First-principles data

* Sc2RhZn (space group Fm-3m): r2SCAN near-Fermi-level density of states (DOS, window half-width ≈ 0.2 eV) 0.559 states/eV per atom, mean magnitude of the group velocity on the Fermi surface 5.752 10⁵ m/s